Calculated properties

Q: What does r2SCAN+rVV10 give for the potassium mercury arsenide K4HgAs2 (R-3m, rhombohedral)?
A: The specific heat capacity at constant volume cV (T = 298 K) is 0.336 J/g·K.

Task: estimate the DFT-r2SCAN result for ordered Ba0.5Ca0.5MgGe (P-3m1, trigonal) (remark: may be too low, without LO-TO splitting).
Answer: highest phonon frequency ω_max 303 cm^-1